{"formula": "ZrWS2Se2", "sg": "P3m1, no. 156", "xc": "rVV10", "remark": "without LO-TO splitting", "highest zone-center phonon [cm-1]": 365}
{"formula": "hexagonal tungsten monocarbide", "sg": "P-6m2, no. 187", "case": "+4.5% shear, axes [0001] and [11-20]", "xc": "r2SCAN", "remark": "without LO-TO splitting", "highest zone-center phonon [cm-1]": 657}
{"formula": "InGa2Al3Sb6", "sg": "P3m1", "xc": "PET-OMat-S (machine-learned potential)", "remark": "without LO-TO splitting", "highest zone-center phonon [cm-1]": 307}
{"formula": "Al2AsP", "sg": "C222", "xc": "r2SCAN", "remark": "without LO-TO splitting", "highest zone-center phonon [cm-1]": 438}
{"formula": "In3Al3Sb2As4", "sg": "P3m1", "case": "-1% biaxial strain in the (11-20) plane", "xc": "r2SCAN", "remark": "without LO-TO splitting", "highest zone-center phonon [cm-1]": 375}
{"formula": "stranskiite (Zn2CuAs2O8)", "xc": "MACE-MPA-0 (machine-learned potential)", "remark": "without LO-TO splitting", "highest zone-center phonon [cm-1]": 821}
{"formula": "Fe4SbAs", "sg": "Imma, no. 74", "xc": "PBEsol", "remark": "without LO-TO splitting", "highest zone-center phonon [cm-1]": 294}
{"formula": "CuAu3", "sg": "I4/mmm, no. 139", "xc": "EAM (force field)", "remark": "without LO-TO splitting", "highest zone-center phonon [cm-1]": 154}
{"formula": "NiPdZn2", "sg": "P4/mmm, no. 123", "xc": "vdW-DF2", "remark": "without LO-TO splitting", "highest zone-center phonon [cm-1]": 195}
{"formula": "Cd2PbTe3", "sg": "Imm2, no. 44", "xc": "r2SCAN", "remark": "without LO-TO splitting", "highest zone-center phonon [cm-1]": 143}
{"formula": "GaInBP3", "sg": "P6_3mc, no. 186", "xc": "GAM", "remark": "without LO-TO splitting", "highest zone-center phonon [cm-1]": 722}
{"formula": "K2Te5", "sg": "C2/m, no. 12", "xc": "r2SCAN", "remark": "without LO-TO splitting", "highest zone-center phonon [cm-1]": 165}
{"formula": "aluminium trichloride", "sg": "R-3, no. 148", "case": "pressure: 3 GPa", "xc": "LDA", "remark": "without LO-TO splitting", "highest zone-center phonon [cm-1]": 468}
{"formula": "AuIn2Sn", "sg": "I-4m2", "xc": "PET-OMat-S (machine-learned potential)", "remark": "without LO-TO splitting", "highest zone-center phonon [cm-1]": 114}
{"formula": "CuGeSbTe", "sg": "R3m, no. 160", "case": "+3.6% shear, axes [0001] and [11-20]", "xc": "LDA", "remark": "without LO-TO splitting", "highest zone-center phonon [cm-1]": 236}
{"formula": "Ga2Au2Ba", "sg": "I4/mmm, no. 139", "xc": "HSE06", "remark": "without LO-TO splitting", "highest zone-center phonon [cm-1]": 162}
{"formula": "Ni2RuPtSi2", "sg": "P4mm, no. 99", "xc": "PET-OMat-S (machine-learned potential)", "remark": "without LO-TO splitting", "highest zone-center phonon [cm-1]": 429}
{"formula": "Al3Cu2Y", "sg": "P6/mmm, no. 191", "case": "+4.5% shear, axes [0001] and [11-20]", "xc": "LDA", "remark": "without LO-TO splitting", "highest zone-center phonon [cm-1]": 499}
{"formula": "GeTiO4", "sg": "Cc, no. 9", "case": "under biaxial strain of -1% in the (100) plane", "xc": "r2SCAN", "remark": "without LO-TO splitting", "highest zone-center phonon [cm-1]": 1023}
{"formula": "Ga4InBSb6", "sg": "P3m1, no. 156", "xc": "r2SCAN", "remark": "without LO-TO splitting", "highest zone-center phonon [cm-1]": 548}
{"formula": "Al2GaIn5O12", "sg": "P1, no. 1", "case": "under biaxial strain of +3% in the (100) plane", "xc": "r2SCAN", "remark": "without LO-TO splitting", "highest zone-center phonon [cm-1]": 709}
{"formula": "SrIn2Se4", "sg": "I422", "case": "on the lattice of CaIn2Se4", "xc": "PBEsol", "remark": "without LO-TO splitting", "highest zone-center phonon [cm-1]": 246}
{"formula": "KCaP", "sg": "P-62m", "xc": "PBEsol", "remark": "without LO-TO splitting", "highest zone-center phonon [cm-1]": 282}
{"formula": "Cu2SiS3", "sg": "Imm2, no. 44", "xc": "PBEsol+D3", "remark": "without LO-TO splitting", "highest zone-center phonon [cm-1]": 566}